Calculations on bond scission in HfI2* yielding HfI* + I* on Si-terminated HfSi(210) (axes chosen so that b < c < a) with rev-vdW-DF2 yield a Hf-I distance in the transition state (breaking bond) of 4.23 Å, a magnitude of the transition state's imaginary frequency (rigid slab) of 24 cm-1, a net Bader charge on the adsorbate in the transition state of -0.18 e and a zero-point correction to the forward barrier of -0.01 eV.